First-principles data

Crystal & Case & Functional & Remark & Result \\
\hline
Pm-3m LaMg(110)/Pmc2_1 ScAlN2(110) [wurtzite (10-10)] stack & - & r2SCAN+rVV10 & this method failed a lab check: work of separation & W_sep 1.78 J m⁻² \\
P-3m1 ZrTe2(0001) contact to Pnma PbCl2(101) & - & r2SCAN+rVV10 with HSE06 band edges & this method failed a lab check: a barrier's change between two metals on one substrate & E_F − E_v at the interface 2.57 eV \\
F-43m BN(100) on I4/mmm SnF4(001) & - & r2SCAN+rVV10 & - & W_sep 1.36 J m⁻²; minimum atom–atom distance between film and substrate 1.31 Å; interfacial dipole shift -3.49 eV \\
Y3Si5 on Si(001), with segregated Cl & - & r²SCAN & - & interface energy E_int 0.47 J m⁻² \\
Si0.75Ge0.25–Si0.46875Ge0.53125 heterointerface (substrate: Si(001)) & - & HSE06 with spin–orbit coupling & - & ΔE_c (Si0.46875Ge0.53125 relative to Si0.75Ge0.25) 0.111 eV; ΔE_v (Si0.75Ge0.25 relative to Si0.46875Ge0.53125) -0.288 eV; computed E_g(Si0.75Ge0.25) 0.935 eV; computed E_g(Si0.46875Ge0.53125) 0.758 eV \\
AlGaN2(10-10)–YB2 interface & - & r2SCAN with HSE06 band edges & this method failed its lab check & E_c − E_F at the interface 1.74 eV; E_F − E_v at the interface 2.44 eV \\
R-3 Mo3Te4(10-11)/P6_3/mmc Zr(10-10) stack & - & r2SCAN+rVV10 & - & W_sep 2.38 J m⁻²; minimum atom–atom distance between film and substrate 2.75 Å; contact potential difference Φ(Mo3Te4) − Φ(Zr) 1.23 eV \\
I4/mmm SrO2(001)/I4/mmm XeF2(101) stack & - & r2SCAN+rVV10 & - & W_sep 0.41 J m⁻²; minimum atom–atom distance between film and substrate 2.59 Å; interfacial dipole shift -0.44 eV \\
indium impurity replacing silicon at the interface between β-phase Si3N4 and Si(111) & sheet concentration of 1.95×10¹⁴ atoms/cm² & HSE06 & includes band bending; an idealized interface; this method failed its lab check & upward shift of the Si3N4 band edges relative to silicon caused by the dopant 0.27 eV \\
I4_1/a NbO2(101) grown on Fm-3m NaH(100) & - & r2SCAN+rVV10 with HSE06 band edges & - & ΔE_v (NbO2 relative to NaH) 2.89 eV; ΔE_c (NbO2 relative to NaH) -0.49 eV \\
I4/mcm Mo5Si3(110)/P6_3mc BeO(11-20) stack & - & r2SCAN+rVV10 & this method failed a lab check: work of separation & W_sep 1.29 J m⁻² \\
ZnO(0001)–HfGa3 interface & - & r²SCAN & - & interface energy E_int -2.16 J m⁻² \\